First-principles data

Task: estimate the r2SCAN+rVV10 result for MgZn₄Se₅ in P3m1.
Answer: magnetic moment 0.00 μB per atom

Task: estimate the r2SCAN+rVV10 result for (NO2)8Ir(AsF6)7F6 in P-1 (remark: the magnetic order is undecided).
Answer: magnetic moment 0.03 μB per atom

Task: estimate the r²SCAN result for Ti3Al2O in P4132.
Answer: magnetic moment 0.00 μB per atom

Task: estimate the r2SCAN+rVV10 result for In4Se3S in P63/mmc.
Answer: magnetic moment 0.00 μB per atom

Task: estimate the HSE06 result for PdIn₂₆N₂₇ in F4̄3m (remark: the magnetic order is undecided).
Answer: magnetic moment 0.06 μB per atom

Task: estimate the r2SCANh result for Zn8ScIn8Al7O32 in Fmm2.
Answer: magnetic moment 0.00 μB per atom

Q: What does HSE06 give for TlAgO₂ in R3̄m?
A: The magnetic moment is 0.00 μB per atom.

Q: What does r²SCAN give for USn₂ in Cmmm?
A: The magnetic moment is 0.00 μB per atom.

Q: What does r²SCAN give for AcRh₃Sn₂ in P6/mmm?
A: The magnetic moment is 0.00 μB per atom.

Task: estimate the r²SCAN result for CaTi₂SnO₆ in I4mm.
Answer: magnetic moment 0.00 μB per atom

Task: estimate the LDA result for ThPdAl in P6̄2m.
Answer: magnetic moment 0.00 μB per atom

Task: estimate the r2SCANh result for orthorhombic LaFeO3 in Pnma.
Answer: magnetic moment 0.00 μB per atom
Experiment gives LaFeO3 (Pnma) a saturation moment per atom of 0.0088 μB (orthorhombic perovskite, single crystal, in a saturating field, weak ferromagnetic moment of canted antiferromagnet, bulk).